First-principles data

Within mBEEF, Pd7Ir (Fm-3m, no. 225) is found to have an average volume per atom of 14 Å³/atom. Within r²SCAN, Rh2Pt4In7Sn (Pm) (-0.8% uniaxial strain along [100]) is found to have a near-Fermi-level density of states (DOS, window half-width ≈ 0.4 eV) of 0.458 states/eV per atom, a strain-induced change in total energy of 0.183 meV per atom and a longitudinal stress in uniaxial tension (+) or compression (−) of -0.252 GPa.